Relaxed structures from a DFT study of these cases:
- a Ga vacancy with added 3 H near the interface of Al2O3 on GaN(0001)
- a Ga vacancy near the interface of Al2O3 on GaN(0001)

They can include metastable forms and reference structures, such as a clean host or a free molecule. Learned potentials proposed many of the starting structures, and made any amorphous part.

A periodic cell (Al52Ga74H7N75O79, charge +5, net moment 1 μB), relaxed in r2SCAN:
287
Lattice="11.4785 0 0 -0.4415 11.47 0 -0.3313 -0.3754 23.6772" pbc="T T T"
N 7.892 5.493 0.047
N 0.834 10.075 0.042
N 8.77 2.462 0.11
N 2.549 4.015 0.087
N 0.366 1.699 0.185
N 10.98 4.788 0.168
N 4.778 6.272 0.163
N 7.01 8.555 0.172
N 3.972 9.381 0.244
N 6.573 0.188 0.254
N 1.719 7.071 0.267
N 10.076 7.84 0.304
N 9.187 10.898 0.262
Ga 5.195 1.498 0.698
Ga 2.184 2.204 0.711
Ga 7.38 3.74 0.69
Ga 10.499 3.008 0.791
Ga 4.336 4.482 0.758
Ga 1.257 5.256 0.825
Ga 9.598 6.011 0.834
Ga 6.582 6.755 0.784
Ga 3.518 7.583 0.833
Ga 2.601 10.644 0.776
Ga 10.994 11.354 0.776
Ga 8.331 0.746 0.862
Ga 0.372 8.35 0.854
Ga 8.722 9.098 0.901
Ga 5.733 9.847 0.871
N 5.197 1.48 2.677
N 2.124 2.235 2.677
N 10.511 3.003 2.735
N 7.404 3.76 2.68
N 4.318 4.523 2.715
N 6.541 6.816 2.74
N 2.556 10.659 2.721
N 10.968 11.409 2.724
N 8.302 0.728 2.783
N 1.241 5.298 2.759
N 9.622 6.053 2.778
N 3.453 7.595 2.768
N 0.368 8.363 2.787
N 8.741 9.126 2.826
N 5.669 9.891 2.794
Ga 3.442 0.977 3.346
Ga 5.647 3.254 3.337
Ga 6.52 0.227 3.37
Ga 0.365 1.732 3.353
Ga 8.734 2.521 3.372
Ga 2.561 4.01 3.36
Ga 10.955 4.782 3.384
Ga 7.846 5.53 3.361
Ga 4.773 6.304 3.36
Ga 1.692 7.076 3.395
Ga 10.073 7.841 3.402
Ga 6.966 8.597 3.406
Ga 3.882 9.391 3.373
Ga 0.807 10.156 3.389
Ga 9.194 10.93 3.384
N 6.506 0.241 5.323
N 3.413 0.994 5.312
N 0.34 1.753 5.322
N 8.726 2.53 5.335
N 5.632 3.282 5.302
N 2.531 4.042 5.323
N 10.938 4.804 5.345
N 7.843 5.569 5.321
N 4.755 6.34 5.32
N 3.849 9.413 5.332
N 0.78 10.176 5.344
N 9.175 10.955 5.341
N 1.666 7.094 5.352
N 10.062 7.873 5.387
N 6.945 8.639 5.356
Ga 8.267 0.747 5.944
Ga 5.174 1.508 5.934
Ga 7.388 3.794 5.944
Ga 4.301 4.555 5.921
Ga 9.602 6.062 5.934
Ga 6.521 6.841 5.938
Ga 3.435 7.621 5.941
Ga 0.377 8.395 5.944
Ga 8.709 9.178 5.915
Ga 5.611 9.934 5.938
Ga 11.38 -0.019 5.961
Ga 2.097 2.267 5.961
Ga 10.494 3.023 5.96
Ga 1.216 5.314 5.975
Ga 2.537 10.694 5.964
N -0.111 -0.009 7.944
N 8.244 0.749 7.92
N 5.14 1.524 7.891
N 2.07 2.291 7.939
N 10.478 3.044 7.938
N 7.378 3.821 7.909
N 4.277 4.584 7.877
N 9.597 6.109 7.936
N 6.525 6.873 7.9
N 3.412 7.644 7.905
N 8.701 9.207 7.902
N 5.58 9.963 7.904
N 2.498 10.711 7.948
N 1.181 5.343 7.963
N 0.372 8.425 7.957
Ga 10.051 7.924 8.256
Ga 6.909 8.684 8.445
Ga 6.458 0.28 8.537
Ga 8.696 2.535 8.504
Ga 5.591 3.303 8.478
Ga 2.533 4.075 8.542
Ga 7.828 5.597 8.542
Ga 4.747 6.363 8.47
Ga 3.822 9.431 8.521
Ga 9.159 10.994 8.525
Ga 3.392 1.024 8.557
Ga 0.317 1.77 8.567
Ga 10.893 4.824 8.578
Ga 1.673 7.117 8.551
Ga 0.755 10.212 8.577
N 5.549 3.307 10.42
N 4.767 6.385 10.405
N 9.961 8.153 10.355
N 6.852 8.737 10.398
N 6.395 0.332 10.52
N 3.33 1.026 10.536
N 8.67 2.536 10.457
N 2.536 4.104 10.524
N 7.801 5.582 10.533
N 3.757 9.457 10.499
N 9.184 11.039 10.528
N 0.302 1.75 10.564
N 10.858 4.76 10.591
N 1.755 7.065 10.55
O 0.746 10.351 10.613
H 1.1 7.771 10.879
Ga 7.287 3.755 11.017
Ga 4.327 4.631 11.048
Ga 6.486 6.912 11.043
Ga 8.482 9.386 11.004
Ga 5.526 10.011 11.048
Ga 8.17 0.804 11.144
Ga 2.06 2.339 11.14
Ga 10.411 2.942 11.11
Ga 1.174 5.317 11.136
N 10.494 7.436 11.117
Ga 3.515 7.651 11.107
Ga 5.043 1.613 11.184
Ga 2.516 10.739 11.177
Ga -0.148 0.047 11.309
Ga 9.436 5.648 11.495
H 8.259 0.597 12.668
O 7.221 3.322 12.834
O 6.608 7.382 12.806
O 8.891 8.986 12.793
O 4.786 4.785 12.888
O 3.917 7.563 12.909
O 5.398 10.009 12.904
O 4.555 2.034 12.99
O 1.718 2.54 12.961
O 0.96 5.145 12.963
O 10.275 2.967 13.053
O 2.549 10.838 13.141
O 8.919 5.998 13.212
O -0.001 0.097 13.433
H 8.987 9.754 13.382
Al 8.139 7.587 13.687
Al 5.553 3.324 13.752
Al 0.376 3.607 13.764
H 1.247 8.333 13.84
Al 5.369 8.351 13.829
Al 8.6 2.838 13.875
Al 4.128 6.08 13.881
O 0.433 7.845 14.033
Al 4.198 10.776 13.957
Al 1.631 -0.191 14.235
Al 2.872 2.534 14.328
Al 0.901 6.137 14.465
O 8.601 1.205 14.685
Al 10.214 0.412 14.818
O 2.641 6.075 14.784
O 10.988 5.032 14.875
O 7.019 8.529 14.865
O 4.153 3.598 15.036
Al 9.229 5.621 15.004
O 5.178 6.83 15.041
O 4.314 9.37 15.012
O 5.226 0.54 15.072
O 9.501 7.5 15.058
Al 10.762 8.828 15.137
O 9.449 10.141 15.139
O 6.635 2.849 15.166
O 8.886 3.892 15.203
O 2.371 1.031 15.295
O 1.373 3.276 15.265
O 0.777 10.005 15.392
Al 6.929 1.064 15.511
O 7.529 5.807 15.802
Al 7.96 9.551 15.966
O 10.907 1.312 16.182
Al 6.535 7.227 16.169
Al 7.436 4.027 16.344
O 7.024 10.927 16.361
O 0.874 6.245 16.465
Al 2.587 6.438 16.512
Al 1.113 1.985 16.558
Al 4.613 0.855 16.743
Al -0.194 4.918 16.655
Al 4.145 9.121 16.717
Al 4.365 3.912 16.77
O 2.618 8.19 16.807
O -0.492 8.561 16.912
Al 1.156 9.221 16.972
O 8.019 8.245 17.144
O 6.258 1.404 17.22
O 9.752 5.758 17.165
O 3.8 2.323 17.35
O 5.962 4.37 17.423
Al 9.606 7.529 17.374
O 5.37 7.98 17.362
O 0.031 3.388 17.465
O 3.297 5.172 17.474
O 3.97 10.723 17.489
Al 9.961 2.209 17.612
O 8.651 3.466 17.671
Al 7.298 0.251 17.957
O 8.891 0.868 18.172
O 1.552 1.301 18.162
O 1.58 9.801 18.568
Al 9.09 4.836 18.705
Al 3.358 2.31 19.115
Al 5.141 7.646 19.104
O 9.945 7.553 19.123
O 5.972 10.835 19.199
Al 1.562 -0.07 19.295
O 2.135 3.655 19.337
Al 5.915 4.598 19.262
O 10.601 2.102 19.352
Al 0.329 3.397 19.429
O 10.773 4.946 19.394
Al 2.96 5.292 19.395
O 4.689 5.989 19.437
O 1.683 6.645 19.373
O 3.821 8.808 19.382
O 8.648 10.136 19.42
Al 4.168 10.646 19.424
O -0.598 10.907 19.417
Al 9.886 0.451 19.607
O 3.468 0.571 19.625
O 4.824 3.254 19.703
O 7.615 5.07 19.651
Al 2.049 8.413 19.737
Al 10.191 9.266 19.764
Al -0.126 6.653 19.898
O 6.579 8.079 19.929
Al 7.083 9.706 19.922
O 0.281 8.519 20.363
O 1.698 -0.319 21.177
O 9.277 0.635 21.323
O 6.77 2.106 21.306
O 0.535 3.573 21.314
O 3.053 5.136 21.292
O 4.091 10.623 21.348
O 3.407 2.286 21.516
O 5.845 4.773 21.494
O 2.268 8.588 21.532
Al 5.278 2.936 21.598
O 9.014 3.837 21.567
O 10.788 6.26 21.572
O 9.826 9.194 21.606
Al 3.255 0.457 21.719
Al 7.639 5.093 21.701
O 8.036 6.869 21.711
O 4.913 7.627 21.738
O 7.137 9.792 21.679
Al 8.368 2.128 21.91
Al 2.245 3.64 21.893
Al 6.684 8.048 21.923
Al 0.765 9.551 21.862
Al 10.637 4.48 21.993
Al 4.505 5.893 21.984
Al 3.839 9.021 22.098
Al 8.685 10.503 22.133
Al 9.625 7.47 22.172
H 0.014 1.319 22.841
H 6.27 -0.23 22.911
H 1.393 6.717 22.924
N 5.285 2.874 23.639
N 3.135 0.522 23.664

A periodic cell (Al52Ga74H7N75O79, charge +5, net moment 1 μB), relaxed in r2SCAN:
287
Lattice="11.4785 0 0 -0.4415 11.47 0 -0.3313 -0.3754 23.6772" pbc="T T T"
N 7.894 5.487 0.048
N 0.834 10.066 0.045
N 8.77 2.455 0.109
N 2.553 4.008 0.079
N 6.575 0.18 0.25
N 0.368 1.689 0.18
N 10.982 4.782 0.162
N 4.778 6.264 0.164
N 7.013 8.547 0.175
N 3.973 9.375 0.243
N 1.719 7.065 0.267
N 10.077 7.833 0.31
N 9.188 10.888 0.268
Ga 5.198 1.49 0.689
Ga 2.185 2.198 0.703
Ga 7.382 3.733 0.682
Ga 10.502 3.001 0.781
Ga 4.338 4.474 0.751
Ga 1.259 5.249 0.817
Ga 9.601 6.003 0.831
Ga 6.582 6.747 0.78
Ga 3.518 7.576 0.829
Ga 2.603 10.638 0.77
Ga 10.995 11.345 0.775
Ga 8.332 0.738 0.859
Ga 0.373 8.342 0.857
Ga 8.723 9.089 0.904
Ga 5.734 9.838 0.865
N 5.202 1.468 2.669
N 2.128 2.226 2.669
N 10.517 2.992 2.726
N 7.408 3.748 2.672
N 4.322 4.511 2.708
N 6.543 6.806 2.737
N 2.559 10.65 2.717
N 10.974 11.398 2.724
N 8.308 0.716 2.78
N 1.247 5.288 2.753
N 9.628 6.042 2.78
N 3.455 7.586 2.764
N 0.37 8.353 2.793
N 8.747 9.113 2.833
N 5.673 9.881 2.789
Ga 3.447 0.968 3.339
Ga 0.372 1.723 3.346
Ga 5.65 3.242 3.328
Ga 7.847 5.517 3.349
Ga 6.525 0.217 3.363
Ga 8.741 2.511 3.362
Ga 2.566 3.999 3.352
Ga 10.963 4.767 3.374
Ga 4.774 6.292 3.351
Ga 1.697 7.065 3.392
Ga 10.078 7.828 3.404
Ga 6.968 8.586 3.399
Ga 3.885 9.381 3.366
Ga 0.813 10.146 3.388
Ga 9.201 10.92 3.38
N 6.516 0.228 5.315
N 3.42 0.983 5.304
N 0.35 1.741 5.313
N 8.739 2.518 5.323
N 5.636 3.269 5.291
N 2.539 4.028 5.315
N 10.95 4.786 5.335
N 7.843 5.552 5.308
N 4.756 6.327 5.309
N 3.854 9.401 5.323
N 0.789 10.164 5.345
N 9.187 10.939 5.34
N 1.672 7.084 5.353
N 10.068 7.856 5.411
N 6.952 8.626 5.351
Ga 8.279 0.737 5.932
Ga 5.18 1.495 5.925
Ga 7.394 3.773 5.929
Ga 4.307 4.541 5.914
Ga 9.602 6.024 5.909
Ga 6.52 6.825 5.924
Ga 3.444 7.61 5.938
Ga 0.393 8.388 5.942
Ga 8.709 9.171 5.904
Ga 5.615 9.921 5.926
Ga -0.086 -0.025 5.96
Ga 2.105 2.254 5.958
Ga 10.506 3.005 5.957
Ga 1.227 5.299 5.969
Ga 2.549 10.685 5.961
N -0.092 -0.011 7.935
N 8.271 0.733 7.899
N 5.155 1.506 7.879
N 2.081 2.278 7.934
N 10.495 3.03 7.934
N 7.389 3.797 7.887
N 4.286 4.569 7.869
N 9.592 6.07 7.924
N 6.521 6.855 7.877
N 3.418 7.635 7.9
N 8.716 9.182 7.93
N 5.591 9.942 7.885
N 2.51 10.698 7.939
N 1.196 5.331 7.95
N 0.359 8.413 7.995
Ga 10.046 7.874 8.126
Ga 6.903 8.657 8.438
Ga 6.485 0.258 8.504
Ga 8.711 2.521 8.495
Ga 5.606 3.288 8.467
Ga 2.545 4.058 8.54
Ga 7.809 5.574 8.523
Ga 4.748 6.347 8.469
Ga 1.683 7.101 8.549
Ga 3.832 9.423 8.518
Ga 9.186 10.986 8.519
Ga 3.406 1.014 8.556
Ga 0.334 1.763 8.584
Ga 10.913 4.811 8.569
Ga 0.768 10.216 8.588
N 8.695 2.522 10.446
N 5.581 3.299 10.401
N 4.767 6.367 10.406
N 6.866 8.706 10.379
N 6.458 0.294 10.463
N 3.373 1.036 10.53
N 2.551 4.085 10.52
N 7.773 5.57 10.492
N 1.775 7.043 10.528
N 3.775 9.454 10.497
N 9.226 10.991 10.501
N 0.315 1.768 10.588
N 10.872 4.814 10.572
O 0.795 10.426 10.573
H 1.113 7.731 10.887
Ga 7.318 3.75 11.017
Ga 4.345 4.604 11.04
Ga 6.481 6.9 11.049
N 9.954 7.835 10.969
Ga 8.524 9.326 10.951
Ga 5.557 9.997 11.032
Ga 8.217 0.771 11.112
Ga 5.132 1.573 11.125
Ga 10.422 2.99 11.101
Ga 1.2 5.306 11.127
Ga 3.519 7.645 11.096
Ga 2.09 2.328 11.164
Ga 2.55 10.758 11.184
Ga -0.138 0.047 11.324
Ga 9.445 5.823 11.335
N 10.923 8.248 11.493
H 8.293 0.558 12.642
O 7.25 3.344 12.831
O 6.566 7.397 12.814
O 8.692 9.201 12.838
O 4.843 1.787 12.945
O 4.759 4.707 12.902
O 3.899 7.553 12.899
O 5.407 10.045 12.886
O 1.759 2.586 12.998
O 10.279 2.975 13.039
O 0.969 5.164 12.954
O 8.953 6.136 13.099
O 2.539 10.896 13.146
H 8.269 9.979 13.223
O -0.01 0.113 13.452
Al 5.563 3.225 13.727
Al 0.336 3.653 13.744
Al 8.106 7.676 13.669
H 1.23 8.363 13.848
Al 5.32 8.393 13.826
Al 8.61 2.838 13.862
Al 4.145 6.067 13.859
Al 4.228 10.911 13.91
O 0.44 7.858 14.086
Al 1.615 -0.182 14.251
Al 2.709 2.6 14.491
Al 0.917 6.155 14.464
O 8.586 1.209 14.68
Al 10.195 0.4 14.841
O 10.96 5.091 14.829
O 2.661 6.03 14.773
Al 9.208 5.67 14.882
O 6.984 8.576 14.878
O 4.133 3.501 15.036
O 5.149 6.86 15.039
O 9.466 7.541 15.018
O 4.282 9.446 14.966
Al 10.729 8.856 15.147
O 5.217 0.564 15.152
O 6.638 2.863 15.177
O 8.886 3.939 15.154
O 2.262 1.065 15.348
O 1.253 3.325 15.313
O 9.448 10.167 15.253
O 0.763 10.018 15.409
Al 6.925 1.087 15.552
O 7.527 5.839 15.743
Al 7.949 9.565 16.006
O 10.848 1.326 16.215
Al 6.526 7.247 16.151
Al 7.449 4.07 16.309
O 0.89 6.209 16.449
O 7.009 10.945 16.395
Al 2.602 6.423 16.498
Al 1.031 1.978 16.612
Al -0.22 4.908 16.611
Al 4.137 9.14 16.667
Al 4.626 0.858 16.808
Al 4.378 3.888 16.77
O 2.623 8.182 16.781
O -0.49 8.525 16.911
Al 1.151 9.199 16.966
O 9.756 5.763 17.188
O 8.006 8.229 17.15
O 6.26 1.433 17.271
O 5.359 8.007 17.345
O 3.788 2.32 17.383
O 5.97 4.394 17.401
Al 9.597 7.522 17.393
O -0.009 3.403 17.492
O 3.307 5.154 17.463
O 3.969 10.712 17.508
Al 9.922 2.216 17.641
O 8.636 3.482 17.645
Al 7.283 0.259 17.993
O 8.868 0.879 18.214
O 1.513 1.313 18.2
O 1.573 9.79 18.562
Al 9.091 4.84 18.701
O 9.933 7.552 19.141
Al 5.133 7.652 19.082
Al 3.358 2.317 19.154
Al 5.918 4.608 19.242
O 5.962 10.827 19.222
Al 1.555 -0.081 19.3
O 2.129 3.662 19.345
O 10.578 2.109 19.374
Al 0.318 3.396 19.436
O 10.752 4.939 19.439
Al 2.958 5.293 19.387
O 4.688 5.993 19.423
O 1.676 6.64 19.368
O 3.812 8.796 19.403
O 8.644 10.129 19.426
Al 4.159 10.628 19.43
O -0.604 10.903 19.428
Al 9.884 0.449 19.623
O 3.462 0.561 19.623
O 7.614 5.066 19.65
O 4.836 3.263 19.703
Al 2.042 8.405 19.74
Al 10.188 9.264 19.77
Al -0.133 6.648 19.904
O 6.568 8.07 19.926
Al 7.079 9.694 19.926
O 0.279 8.515 20.363
O 1.695 -0.33 21.18
O 9.277 0.626 21.337
O 6.773 2.099 21.303
O 0.535 3.563 21.322
O 3.056 5.136 21.289
O 4.084 10.616 21.353
O 3.402 2.282 21.489
O 5.847 4.775 21.5
O 2.259 8.575 21.539
Al 5.288 2.94 21.59
O 9.01 3.833 21.573
O 10.798 6.266 21.587
O 9.832 9.192 21.615
Al 3.252 0.449 21.714
Al 7.64 5.089 21.696
O 8.039 6.865 21.711
O 4.913 7.621 21.748
O 7.139 9.778 21.683
Al 8.37 2.124 21.909
Al 2.244 3.641 21.884
Al 6.682 8.038 21.922
Al 0.759 9.541 21.864
Al 10.636 4.48 21.982
Al 4.505 5.89 21.985
Al 3.833 9.011 22.093
Al 8.683 10.493 22.139
Al 9.627 7.468 22.177
H 0.016 1.307 22.836
H 6.274 -0.239 22.907
H 1.39 6.715 22.924
N 5.285 2.867 23.63
N 3.136 0.518 23.658

A periodic cell (Al52Ga74H7N75O79, charge +3, net moment 1 μB), relaxed in r2SCAN:
287
Lattice="11.4785 0 0 -0.4415 11.47 0 -0.3313 -0.3754 23.6772" pbc="T T T"
N 7.897 5.485 0.043
N 0.833 10.067 0.04
N 8.776 2.452 0.116
N 2.557 4.006 0.08
N 0.371 1.687 0.187
N 10.988 4.782 0.15
N 4.781 6.26 0.171
N 7.013 8.542 0.173
N 3.972 9.371 0.243
N 6.581 0.175 0.254
N 1.724 7.062 0.264
N 10.08 7.833 0.302
N 9.192 10.885 0.261
Ga 5.202 1.486 0.696
Ga 2.189 2.196 0.713
Ga 7.388 3.733 0.693
Ga 10.509 3.004 0.79
Ga 4.341 4.47 0.762
Ga 1.26 5.248 0.825
Ga 9.606 6 0.831
Ga 6.588 6.744 0.792
Ga 3.52 7.573 0.841
Ga 2.601 10.634 0.776
Ga 10.997 11.341 0.789
Ga 8.34 0.732 0.87
Ga 0.377 8.341 0.858
Ga 8.726 9.086 0.906
Ga 5.735 9.832 0.873
N 5.209 1.464 2.672
N 2.135 2.222 2.674
N 10.525 2.992 2.73
N 7.416 3.746 2.678
N 4.329 4.507 2.712
N 6.554 6.803 2.743
N 2.563 10.645 2.72
N 10.979 11.391 2.732
N 8.319 0.709 2.787
N 1.251 5.287 2.756
N 9.634 6.038 2.768
N 3.46 7.581 2.769
N 0.378 8.351 2.783
N 8.754 9.109 2.822
N 5.683 9.874 2.794
Ga 5.659 3.239 3.343
Ga 6.534 0.21 3.378
Ga 3.453 0.962 3.353
Ga 0.376 1.718 3.361
Ga 8.75 2.506 3.376
Ga 2.57 3.998 3.367
Ga 10.964 4.771 3.397
Ga 7.862 5.517 3.373
Ga 4.783 6.29 3.366
Ga 1.696 7.068 3.414
Ga 10.086 7.824 3.415
Ga 6.987 8.583 3.424
Ga 3.893 9.377 3.38
Ga 0.816 10.134 3.413
Ga 9.208 10.903 3.408
N 6.528 0.222 5.323
N 3.43 0.976 5.31
N 0.357 1.736 5.321
N 8.749 2.509 5.329
N 5.648 3.265 5.299
N 2.548 4.025 5.319
N 10.949 4.791 5.345
N 7.863 5.551 5.322
N 4.766 6.324 5.313
N 3.87 9.398 5.326
N 1.672 7.088 5.36
N 10.082 7.848 5.37
N 6.982 8.62 5.366
N 0.795 10.147 5.361
N 9.199 10.915 5.357
Ga 8.299 0.721 5.949
Ga 5.192 1.49 5.941
Ga 7.41 3.774 5.947
Ga 4.316 4.54 5.933
Ga 6.534 6.822 5.946
Ga 5.637 9.907 5.944
Ga -0.076 -0.037 5.983
Ga 2.113 2.251 5.973
Ga 10.515 3.01 5.974
Ga 1.232 5.302 5.987
Ga 9.621 6.062 5.975
Ga 3.446 7.607 5.954
Ga 0.364 8.368 6.016
Ga 8.758 9.128 5.983
Ga 2.555 10.673 5.978
N 8.294 0.721 7.907
N 5.17 1.501 7.89
N 2.093 2.272 7.94
N 10.505 3.024 7.942
N 7.401 3.789 7.899
N 4.299 4.564 7.88
N 1.204 5.322 7.943
N 9.606 6.087 7.94
N 6.533 6.848 7.889
N 3.44 7.635 7.893
N 5.615 9.931 7.893
N 2.528 10.696 7.947
N -0.078 -0.018 7.952
N 0.363 8.401 8.004
N 8.761 9.142 7.957
Ga 6.508 0.246 8.508
Ga 8.725 2.51 8.514
Ga 5.618 3.286 8.488
Ga 7.833 5.573 8.54
Ga 4.758 6.351 8.494
Ga 6.944 8.651 8.462
Ga 3.851 9.413 8.533
Ga 9.198 10.948 8.54
Ga 3.417 1.009 8.571
Ga 0.343 1.757 8.597
Ga 2.547 4.063 8.555
Ga 10.916 4.819 8.58
Ga 1.704 7.101 8.609
Ga 10.089 7.848 8.572
Ga 0.785 10.189 8.597
N 5.596 3.29 10.425
N 4.783 6.368 10.424
N 6.91 8.702 10.399
N 6.489 0.281 10.454
N 3.39 1.036 10.543
N 8.707 2.508 10.462
N 2.558 4.067 10.525
N 7.778 5.564 10.509
N 1.78 7.049 10.498
N 3.805 9.456 10.502
N 9.233 10.953 10.524
N 0.316 1.78 10.6
N 10.866 4.837 10.572
N 9.953 7.811 10.608
O 0.81 10.451 10.58
H 0.448 8.074 10.915
Ga 7.343 3.757 11.03
Ga 4.345 4.608 11.035
Ga 8.642 9.203 10.956
Ga 5.596 9.977 11.023
Ga 8.248 0.738 11.117
Ga 5.165 1.547 11.11
Ga 10.428 3.032 11.094
Ga 1.216 5.375 11.081
Ga 6.488 6.906 11.058
Ga 3.447 7.635 11.085
Ga 2.094 2.331 11.17
Ga 2.569 10.746 11.19
Ga -0.138 0.05 11.309
Ga 9.473 5.987 11.278
N -0.454 8.139 11.437
H 8.318 0.556 12.655
O 7.256 3.333 12.848
O 6.568 7.403 12.835
O 4.755 4.669 12.919
O 0.968 5.191 12.915
O 3.943 7.565 12.876
H -0.119 7.952 12.946
O 8.771 9.165 12.859
O 5.442 10.081 12.875
O 4.966 1.646 12.965
O 1.765 2.616 13.014
O 10.294 2.981 13.043
O 8.991 6.201 13.105
O 2.566 10.964 13.142
H 8.374 9.982 13.189
O -0.003 0.118 13.479
Al 5.568 3.179 13.725
Al 0.336 3.708 13.72
Al 8.104 7.691 13.679
Al 8.639 2.844 13.848
Al 4.157 6.085 13.826
Al 5.307 8.438 13.802
O 0.248 7.873 13.928
Al 4.28 11.036 13.852
Al 1.631 -0.214 14.248
Al 0.898 6.26 14.362
Al 2.649 2.616 14.53
O 8.596 1.233 14.705
O 2.646 6.045 14.71
Al 10.205 0.406 14.847
O 10.966 5.121 14.791
Al 9.214 5.685 14.868
O 6.975 8.591 14.888
O 4.3 9.518 14.934
O 4.112 3.454 15.037
O 8.878 3.958 15.141
O 5.117 6.871 15.061
O 9.414 7.545 15.136
Al 10.739 8.86 15.121
O 5.235 0.586 15.201
O 6.618 2.873 15.207
O 1.209 3.355 15.341
O 9.451 10.175 15.264
O 2.211 1.075 15.364
O 0.777 10.006 15.416
Al 6.94 1.108 15.581
O 7.517 5.848 15.768
Al 7.951 9.567 16.012
Al 6.512 7.264 16.145
O 10.83 1.329 16.246
Al 7.445 4.085 16.302
O 0.894 6.265 16.395
Al 2.616 6.438 16.427
O 7.025 10.958 16.413
Al -0.163 4.906 16.546
Al 1.011 1.971 16.623
Al 4.145 9.167 16.617
Al 4.645 0.866 16.841
Al 4.373 3.886 16.757
O 2.648 8.19 16.77
O -0.481 8.532 16.901
Al 1.162 9.186 16.951
O 9.798 5.743 17.176
O 7.985 8.254 17.187
O 6.274 1.44 17.316
Al 9.588 7.512 17.301
O 5.354 8.039 17.341
O 3.795 2.324 17.405
O 5.958 4.392 17.403
O 3.291 5.164 17.426
O -0.01 3.424 17.506
O 3.975 10.712 17.521
O 8.627 3.488 17.641
Al 9.913 2.228 17.651
Al 7.291 0.252 18.013
O 8.864 0.892 18.242
O 1.51 1.323 18.216
O 1.579 9.787 18.555
Al 9.102 4.859 18.675
O 9.929 7.546 19.091
Al 5.123 7.654 19.062
Al 3.364 2.321 19.173
Al 5.922 4.608 19.233
O 5.963 10.814 19.235
Al 1.556 -0.086 19.292
O 2.137 3.672 19.338
O 10.586 2.111 19.381
Al 0.322 3.403 19.427
Al 2.953 5.305 19.362
O 4.684 5.99 19.401
O 1.668 6.638 19.362
O 3.806 8.788 19.427
O 8.642 10.132 19.429
Al 4.158 10.617 19.43
O -0.605 10.898 19.414
O 10.739 4.933 19.466
Al 9.892 0.452 19.629
O 3.466 0.557 19.628
O 7.621 5.065 19.642
O 4.85 3.259 19.718
Al 2.035 8.403 19.734
Al 10.184 9.251 19.73
Al -0.149 6.651 19.879
O 6.552 8.055 19.931
Al 7.083 9.671 19.917
O 0.271 8.512 20.341
O 1.688 -0.333 21.175
O 9.286 0.625 21.342
O 6.78 2.096 21.313
O 0.544 3.565 21.318
O 3.06 5.139 21.283
O 4.078 10.61 21.358
O 3.395 2.281 21.481
O 5.85 4.782 21.5
O 2.241 8.573 21.539
Al 5.297 2.942 21.593
O 9.011 3.831 21.578
O 10.801 6.278 21.578
O 9.846 9.193 21.602
Al 3.247 0.444 21.715
Al 7.645 5.09 21.692
O 8.041 6.867 21.706
O 7.149 9.765 21.676
O 4.905 7.616 21.757
Al 8.377 2.123 21.919
Al 2.248 3.646 21.886
Al 6.676 8.031 21.926
Al 0.735 9.538 21.855
Al 10.641 4.487 21.966
Al 4.505 5.886 21.995
Al 3.819 9.003 22.092
Al 8.69 10.488 22.133
Al 9.629 7.471 22.173
H 0.019 1.303 22.843
H 6.279 -0.244 22.911
H 1.397 6.712 22.921
N 5.288 2.865 23.631
N 3.138 0.516 23.658
